First-principles data

[DFT-PBEsol] TiTa11WSi3B14 (space group Pmmn): net magnetic moment μ = 0.00 μ_B/atom
[DFT-r2SCAN] Co2ZrIn (331) surface (space group Fm-3m): work function = 3.83 eV
[DFT-r2SCAN] Y2RuIr3 (space group R-3m): modulus of elasticity in shear = 76 GPa, elastic modulus = 204 GPa
[DFT-r2SCAN] Hf2W3Re (01-12) surface (space group R-3m): surface energy per unit area = 3.47 J/m^2
[DFT-PBEsol] Cs4PtSn9 (space group I4mm): ρ = 4.96 g/cm³, energy above the convex hull of competing phases = 22 meV atom⁻¹
[DFT-r2SCAN] Y13Hf16N30 (space group P-3m1): atomic volume = 12.8 Å³/atom
[DFT-r2SCAN] TiTaAl6 (space group P4/mmm): enthalpy of formation = -0.41 eV per atom
[DFT-r2SCAN] KNa2VO4 (space group I-42m): bulk modulus K = 47 GPa